Rb₂GeBr₂F₄ [I4/mmm, tetragonal]
functional: optB86b-vdW
ΔH_f: -2.27 eV/atom

AuAsS [Pca21]
functional: rev-vdW-DF2
ΔH_f: -0.09 eV/atom